Simulation summary

When Eu2Ge2OS6Zn [P-42_1m, tetragonal] is calculated with r²SCAN+rVV10, the E_f is -1.44 eV/atom. We ran HSE06, corrected for spin-orbit coupling on half-Heusler LuPtBi [F-43m] and found that its E_f is -1.11 eV/atom.